* Hf3TeSe8 in R-3m: r2SCAN+rVV10 hole mass (harmonic mean over directions) 0.651 m_e
* TlCu3O2 in P-3m1: PBEsol (remark: doubtful: it relaxed to a cell whose proportions differ from the given one's by over 8%) hole mass (harmonic mean over directions) 1.107 m_e, shear modulus (Hill average) 8.06 GPa, Young's modulus (Hill average) 22.20 GPa, elastic constant C11 58.13 GPa, elastic constant C12 37.41 GPa
* Na5InO4 in P2/m: r2SCAN (remark: doubtful) hole mass (harmonic mean over directions) 3.559 m_e
* SrBaF4 in R-3m: PBEsol+D3 (remark: doubtful) hole mass (harmonic mean over directions) 3.760 m_e
* SnHg2TeSSe in P2_1: PBEsol hole mass (harmonic mean over directions) 0.554 m_e
* KH3N3C3O3Cl in R3m: OFR2 (remark: doubtful) hole mass (harmonic mean over directions) 6.173 m_e
* LuHBr2 in P6_3/mmc: MS-PBEl hole mass (harmonic mean over directions) 1.262 m_e
* BaTiP2O8 in P-3m1: r2SCAN+D3(BJ) (remark: doubtful) hole mass (harmonic mean over directions) 2.215 m_e
* CdZn3Sn2O8 in R-3m: r2SCAN (remark: doubtful) hole mass (harmonic mean over directions) 1.627 m_e
* Cs2KI3 in P-3m1: PBEsol hole mass (harmonic mean over directions) 1.241 m_e, shear modulus (Hill average) 4.85 GPa, Young's modulus (Hill average) 12.64 GPa, elastic constant C11 16.44 GPa, elastic constant C12 5.94 GPa
* MgGeN2 in P3m1: LDA (remark: doubtful) hole mass (harmonic mean over directions) 0.522 m_e
* CaCdSe2 in R-3m: PBEsol (remark: doubtful) hole mass (harmonic mean over directions) 0.410 m_e
* In2Al3P2As3 in R3m: r2SCAN hole mass (harmonic mean over directions) 0.271 m_e
* CsRb2KS2 in P-4m2: PBEsol hole mass (harmonic mean over directions) 2.205 m_e, shear modulus (Hill average) 7.47 GPa, Young's modulus (Hill average) 19.62 GPa, elastic constant C11 27.07 GPa, elastic constant C12 14.99 GPa, elastic constant C13 10.73 GPa
* NaSnCl3 in R3c: PBEsol hole mass (harmonic mean over directions) 0.961 m_e, shear modulus (Hill average) 4.19 GPa, Young's modulus (Hill average) 11.47 GPa, elastic constant C11 21.54 GPa, elastic constant C12 15.38 GPa, elastic constant C13 10.70 GPa
* Mg2HgZn2S5 in R3m: AM05 hole mass (harmonic mean over directions) 0.466 m_e